DFT results

A surface Cu atom (bonded to 9 Cu, and to Si of the adsorbate; level with the adsorbate-free surface's top heavy atom; one of 2 alike) beside intact adsorbed SiH3 on Cu(111) (clean surface) (1.14 nm⁻² coverage) was studied in r²SCAN+rVV10, where its shortest bond length Cu-Cu equals 2.49 Å, its longest bond length Cu-Cu equals 2.58 Å and its bond length Cu-Si (to the adsorbate) equals 2.44 Å.
Te on Se's site in free-standing monolayer InSe was studied in dielectric-dependent range-separated hybrid r²SCAN, where its most stable charge with Fermi level in mid gap equals 0.00 e and its only stable charge equals 0.00 e.
Within transition-state theory on r²SCAN+rVV10, bis(ethylcyclopentadienyl)ruthenium adsorbed on a full inhibitor layer of butylphosphonic acid (bound by BuPO3H2 + OH* → PC4H10O3* + H2O; 4.5 per nm²) on hydroxylated m-ZrO₂(1̄11) surface (4.5 bridging OH/nm²) (1.33 nm² supercell) (remark: not checked against measurements; the reference layer relaxed to a lower form; with estimated vibrations) is found to have a Arrhenius activation energy of molecular desorption (250 °C) of 0.69 eV, a log10 of the prefactor of molecular desorption in s⁻¹ (250 °C) of 18.2, a log10 of the rate constant of molecular desorption in s⁻¹ (150 °C) of 10.0, a log10 of the rate constant of molecular desorption in s⁻¹ (250 °C) of 11.6 and a log10 of the rate constant of molecular desorption in s⁻¹ (350 °C) of 12.6.
a wurtzite-phase AlN (0001) layer between two grounded Ru (0001) contacts (12 cation planes thick, hcp Ru strained to fit the film, abrupt single-domain model) was studied in r²SCAN+rVV10 (remark: the same calculation in HSE06 missed its lab check; sensitive to the k-mesh), where its electron barrier (interface that the polarization points away from) equals 3.04 eV, its electron barrier (interface that the polarization points toward) equals 3.20 eV, its hole barrier (interface that the polarization points away from) equals 1.90 eV and its hole barrier (interface that the polarization points toward) equals 1.73 eV.
Within LDA, polar orthorhombic (Pca21) Hf0.5Zr0.5O2 with Al on 6.25% of the cation sites, Ge on 3.12% of the cation sites and compensating vacancies on 1.56% of the O sites (stress-free, one quasi-random Zr15Hf14Al2GeO63 cell) (remark: not checked against measurements; uncertain, as one strain is very soft) is found to have a Hill bulk modulus of 218 GPa and a Hill shear modulus of 92 GPa.
an O vacancy in amorphous Ga-Zn oxide (Ga:Zn = 1:1) (162-atom sample no. 1) was studied in HISS + transition-state theory with r²SCAN prefactors (remark: a learned potential made the glass; not checked against measurements; the highest saddle's energy is only estimated), where its log10 of the defect's diffusivity in cm²/s (charge +2, at 100 °C) equals -28.7, its log10 of the defect's diffusivity in cm²/s (charge +2, at 200 °C) equals -23.0, its log10 of the defect's diffusivity in cm²/s (charge +2, at 300 °C) equals -19.3 and its log10 of the defect's diffusivity in cm²/s (charge +2, at 400 °C) equals -16.7.
Within HSE06 ΔSCF on r²SCAN+rVV10 geometries, a surface O atom (bonded to H and Si, and to Hf of the adsorbate; 0.1 Å below the adsorbate-free surface's top heavy atom) beside the adsorbed product of the step O-Hf(NEtMe)3* + H → O-Hf(NEtMe)2* + HNEtMe (earlier: Hf(NEtMe)4 binds at O-H and loses NEtMe as HNEtMe) on α-cristobalite SiO2(101) with 4.9 single silanols per nm² (coverage 0.61 per nm²) (remark: its lab check passed, but had no case like this; the product may have lower forms; less sure, as electrons probably drifted into a level that the hole pulls down) is found to have a core-level O 1s binding energy (from the vacuum level of the adsorbate-free surface, calibrated to one measured line) of 539.07 eV and a core-level O 1s binding-energy shift (relative to the substrate's own line) of 1.12 eV.
Within r²SCAN+rVV10, lone Na atom on a free-standing 1H-MoS₂ sheet, one layer thick, with Re substituting for one Mo (activated state for permeation through the membrane) is found to have a shortest Na-Mo distance of 2.80 Å and a deformation energy of the sheet of 6.79 eV.
Within ωB97X-D3(BJ), gaseous TeOBr2 (name: dibromooxotellurium) is found to have a harmonic wavenumber (mode 1 of 6 in ascending order) of 86 cm-1, a harmonic wavenumber (mode 2 of 6 in ascending order) of 180 cm-1, a harmonic wavenumber (mode 3 of 6 in ascending order) of 198 cm-1, a harmonic wavenumber (mode 4 of 6 in ascending order) of 269 cm-1, a harmonic wavenumber (mode 5 of 6 in ascending order) of 278 cm-1 and a harmonic wavenumber (mode 6 of 6 in ascending order) of 938 cm-1.
Within PBEsol, Ni lattice-matched in-plane to an Nb(110) substrate (remark: the same calculation in r2SCAN+rVV10 missed its lab check on wetting) is found to have an energy per atom to add monolayer 1 from the unstrained bulk metal (negative if it wets) of -0.08 eV, an energy per atom to add monolayer 2 from the unstrained bulk metal of 0.70 eV, an energy per atom to add monolayer 3 from the unstrained bulk metal of 0.42 eV, a change in surface energy from the first monolayer, against the bulk metal of -0.18 J/m², a binding energy per atom of the first monolayer against free atoms (positive if bound) of 5.54 eV and an energy per atom to bury the first monolayer under the substrate's top layer of 0.29 eV.
Within r²SCAN + transition-state theory, interstitial H in amorphous In-Ga-Zn oxide (In:Ga:Zn = 2:3:1) (mean over sites) (remark: a learned potential made the glass; not checked against measurements) is found to have a log10 of the lowest-barrier hop's rate per second (charge +1, the proton moves to another O, at 100 °C) of 5.8, a log10 of the lowest-barrier hop's rate per second (charge +1, the proton moves to another O, at 250 °C) of 7.8 and a log10 of the lowest-barrier hop's rate per second (charge +1, the proton moves to another O, at 400 °C) of 8.9.
Si replacing Al in the W(110) / a-Al₂O₃ / W(110) stack with 6.2 O atoms per nm² in excess (interface 1, a-Al₂O₃ side, 3.1 Å from the electrode's surface plane, site bonded to 4 O, 8.8×10¹³ /cm²) was studied in LAK (remark: one site in one model; unstable Bader basins), where its number of Bader electrons that the electrode gains from the defect equals 0.51 and its Bader charge of the Si atom equals 3.36 e.
Within HSE06 on r²SCAN geometries, an O atom (bonded to 3 In; 3.63 Å from the defect) at interstitial H (charge +1; as a hydroxyl; nearest metals In at 2.6 Å, In at 2.6 Å, In at 2.6 Å, In at 3.1 Å and In at 3.5 Å) in glassy In₂O₃ (remark: such values missed their lab check; a learned potential made the glass) is found to have a quadrupole coupling C_Q of ¹⁷O of 5.96 MHz.
F_i at the asymmetric 70° GB (10 6̄ 4̄ 1)/(8 6̄ 2̄ 9̄), hcp Ru (number 57 of 79 candidate sites, most stable first, ranked by a machine-learned force field, solute areal density 0.99 nm⁻²) was studied in r2SCAN (remark: not checked against measurements; it moved off that site as it relaxed), where its segregation energy from its most stable site in bulk Ru (negative if bound) equals -2.40 eV.
the first transition state in the aqueous cleavage of the Si-O bond of Si(OH)3-OTi(OH)3 (a cluster model of a silicate of Ti) by H3PO4 (3 further explicit waters, etchant at 1 mol/L, associative path; at this point: Si-O forms) was studied in B3LYP-D4/C-PCM, where its Si-O distance (bond to the leaving group) equals 1.647 Å, its magnitude of the imaginary frequency equals 139 cm-1, its Si-O distance (forming bond) equals 2.225 Å and its angle between the forming bond and the bond to the leaving group equals 85 degrees.
The band of the wag of SiH2 bonded to Ge and Si (one mode per cell) at the reacting site after the step Si2H6(g) → Si2H5* + H* (at neighbouring atoms of two dimers in one row (bare Si and bare Ge)) on (2×1) reconstruction of clean Si(001) (cell area 2.4 nm²) was studied in r²SCAN+rVV10 (remark: not checked against measurements; this method's intensities are noisy on Si and Ge, and weak ones by twofold or more; the product may have lower forms), where its infrared intensity (per cell, field normal to the surface) equals 22 km/mol.